ZnInGaO4 [R3m], B on Ga's site, ordered model, neutral by DFT-HSE06 (remark: its small supercell probably lowers the symmetry) -> distance from B to O (the nearest O) 1.49 Å, stretching force constant between B and O (the nearest O) 8.8 eV/Å², distance from B to O (the 2nd to 3rd nearest O) 1.55 Å, stretching force constant between B and O (the 2nd to 3rd nearest O) 2.5 eV/Å², distance from B to O (the 4th nearest O) 1.56 Å, stretching force constant between B and O (the 4th nearest O) 1.9 eV/Å²
a rearranged form of amorphous SiO2 with F, after replacing 0.7 O per nm² by 2 F each, 1.45 nm² cell by HSE06//r2SCAN+rVV10 (remark: one patch of a glass that a learned potential made) -> highest occupied level of the slab's upper half (relative to vacuum) -10.14 eV, lowest unoccupied level of the slab's upper half (relative to vacuum) -1.92 eV